compound, case, theory, remark, vertical IP [eV], adiabatic IE [eV], adiabatic electron affinity (EA_a) [eV], anion vertical electron detachment energy (VEDE) [eV]
gaseous SnH2(AsH3), name: (arsine)dihydridotin, CCSD(T)//ωB97X-D3(BJ), not checked against measurements, 8.07, 7.55, 0.78, 1.15